formula; system; theory; remark; highest occupied electronic level measured from that of the polar Pca2_1 structure, with energies lined up at the anions [eV]; conduction-band-minimum shift from the polar Pca21 phase's value, anion-aligned [eV]
Sc,F-codoped t-Hf₀.₅Zr₀.₅O₂ (P42/nmc) with 3.12% Sc on the cation sublattice and 1.56% F on the anion sublattice; fully relaxed, single Zr₁₆Hf₁₅ScO₆₃F SQS; HSE06 on r²SCAN+rVV10 geometries; not checked against measurements; -0.15; 0.06
HfO₂ in the tetragonal P42/nmc phase with 3.12% silicon and 3.12% tin substitution on the cation sublattice; fully relaxed, single Hf₃₀SiSnO₆₄ SQS; HSE06 on r²SCAN+rVV10 geometries; "not checked against measurements; the tetragonal cell is distorted, and is tetragonal only on average"; -0.08; 0.09
tetragonal (P42/nmc) ZrO2 with N on 1.56% of the anion sites and H on 1.56% of the anion sites; stress-free, Zr32O62NH cell; HSE06 on r²SCAN+rVV10 geometries; not checked against measurements; -0.02; 0.09
antipolar orthorhombic (Pbca) HfO2 with Li on 6.25% of the cation sites and compensating vacancies on 4.69% of the O sites; stress-free, one quasi-random Hf30Li2O61 cell; HSE06 on r²SCAN+rVV10 geometries; not checked against measurements; -0.07; -0.15
(Ba, Ta):HfO₂, antipolar orthorhombic Pbca, Ba/(all cations) = 6.25%, Ta/(all cations) = 12.5%; fully relaxed, single Hf₂₆Ta₄Ba₂O₆₄ SQS; HSE06 on r²SCAN+rVV10 geometries; not checked against measurements; 0.03; -0.09